First-principles data

We ran DFT (PBEsol) on the (11-20) facet of TaNb2WC4 (space group R3m, rhombohedral) (6.3 Å slab) and found that its surface energy is 3.22 J/m2.

We ran OFR2 on PdRh2Se4 (space group I4_1/amd, tetragonal) and found that its density of states within about 0.4 eV of the Fermi level is 0.544 states/eV per atom.

We ran DFT (LDA) on the neutral Ni self-interstitial (Ni_i) in NiBi2O6 (space group Pnnm, orthorhombic) (supercell size: 36 atoms) and found that its density of states within about 0.4 eV of the Fermi level is 0.371 states/eV per atom, its spin polarisation near the Fermi level is -7.83 %, its net spin moment of the cell is 1.82 μB and its largest spin moment on one atom is 1.261 μB.

We ran DFT (r2SCAN) on neutral Pt on the Cu site (Pt_Cu) (site 1 of 6) in Pt2Cu3 (space group Pm, monoclinic) (Cu-rich case, periodic cell with 30 atoms) and found that its defect formation energy is 0.20 eV.

When P on the Ge site (P_Ge) in GeSi7 (space group Pmn2_1, orthorhombic) (1 of 4 replaced) is calculated with hybrid DFT (HSE06) (remark: doubtful), the substitution energy is 0.44 eV.

When the (100) facet of Zr4NiGe (space group I422, tetragonal) (13.0 Å slab) is calculated with DFT (LDA) (remark: doubtful: it includes the strain energy of another functional's geometry), the surface energy is 2.27 J/m2.

We ran PET-OMat-S (machine-learned potential) on neutral Ga on the Al site (Ga_Al) in GaAlP2 (space group P2_1/m, monoclinic) (32-atom supercell, referenced to the pure elements) and found that its defect formation energy is 0.18 eV.

We ran DFT (LDA) on a (10-10) film of FeB2 (about 10 Å thick) and found that its net moment is 0.05 μB/atom.

When Nb2Te3 (space group C2/m, monoclinic) is calculated with DFT (r2SCAN) (remark: doubtful: it includes the strain energy of another functional's geometry), the energy of formation is -0.50 eV/atom.

When La2Pd2Pt2AgGa3 (space group I2_12_12_1, orthorhombic) is calculated with PET-OMat-S (machine-learned potential), the volume is 20.2 Å³/atom.

When a neutral La vacancy (V_La) in LaTa2Ru3 (space group P4/mmm, tetragonal) (24-atom supercell, referenced to the pure elements) is calculated with r²SCAN+SOC (remark: doubtful: it includes the strain energy of another functional's geometry), the defect formation energy is 2.24 eV.

We ran PET-OMat-S (machine-learned potential) on Ag4Ga4TeSSe6 (space group P1) (remark: doubtful: the cell and its end members may not have kept one structure) and found that its energy of mixing from Ag2Ga2SSe3 and Ag2Ga2TeSe3 in the P1 structure is -17.27 meV/atom.